First-principles data

Compound; Case; Theory; Remark; Result
Pca2₁ HfO2 with 6.25% Y on cation sites, compensated by vacancies on 1.56% of O sites; ε = 0% (biaxial), (001) film, Hf30Y2O63 SQS supercell, uniform P reversal, spacer and polar layers trading places; HSE06 on r²SCAN+rVV10 geometries; -; computed bandgap (at the transition state) 5.5 eV
BH3* → BH2* + H* on Ir(211) already carrying 3.7 × 10¹⁴ B adatoms/cm²; 1.09 nm² of surface per periodic cell; optB88-vdW//rev-vdW-DF2; "the same calculation in rev-vdW-DF2 missed its lab check on clean surfaces' barriers; a bond is so stretched that an adsorbate may be little more than its pieces; an adsorbed state may be short-lived; no saddle was found on the path; the top lies below the separated reactants or products"; top of the proposed energy profile, referenced to the adsorbed reactant 0.10 eV
hydroxylated (001) surface of monoclinic HfO2 with 7.6 bridging OH groups per nm²; C atom (bonded to H and 2 C) of intact adsorbed hexafluoroacetylacetone (enol), adsorbed at a surface density of 0.95 × 10¹⁴ per cm²; r²SCAN ΔSCF on r²SCAN+rVV10 geometries; "not checked against measurements; at best metastable, as a reacted form is lower"; "C 1s binding energy minus that of C attached to H and 2 C in gas-phase hexafluoroacetylacetone -2.28 eV; initial-state part of the C 1s shift (relative to C bonded to H and 2 C in gaseous Hhfac) -0.84 eV; final-state (screening) part of the C 1s shift (relative to C bonded to H and 2 C in gaseous Hhfac) -1.44 eV"
amorphous SiOₓ with x = 1.75 (modelled as Si40O70); one triplet O2 molecule; transition-state theory on r²SCAN+rVV10; "not checked against measurements; the glass is a bond-switching model; the search can miss sites where the gas takes an electron or reacts; may hold only below about 10^5 Pa; uncertain by an order of magnitude or more; a real film may be far more permeable"; log10 P (P in mol m⁻¹ s⁻¹ Pa⁻¹, dilute gas, 25 °C, median of 5 cells) -27.8